InGaZnO4 (amorphous), O atom (of a hydroxyl; neighbours Zn at 1.96 Å (which has 4 O), Zn at 2.14 Å (5 O), Ga at 2.30 Å (6 O); H at 0.983 Å; 0.98 Å from the defect) at interstitial H (charge +1; as a hydroxyl; nearest metals Ga at 2.5 Å, Zn at 2.5 Å, Zn at 2.7 Å, Ga at 2.8 Å and Ga at 3.0 Å) by LAK on r²SCAN geometries (remark: such values missed their lab check; a learned potential made the glass; includes a lasting rearrangement of the glass) => ¹⁷O quadrupole coupling C_Q (eQV_zz/h) -4.81 MHz, asymmetry ηQ of the quadrupole coupling tensor 0.64